Simulation summary

When substitutional Ru_Si at the coincidence-site interface of C54-structure TiSi₂(001) with 3C-SiC(111) terminated by Si (one solute atom per 0.59 nm², matched at 3:7 surface cells, rotated by 10.7°, SiC strained by 1.6% and 1%, with a the shortest axis and c the longest) is calculated with DFT-r2SCAN (remark: not checked against measurements; an idealized interface, with no sites tried inside the SiC; may depend strongly on the coverage; includes a transfer of charge that parted faces wouldn't have), the free-surface segregation energy from a substitutional site in bulk TiSi2 (negative if bound) (solute on the SiC fracture surface) is -0.53 eV.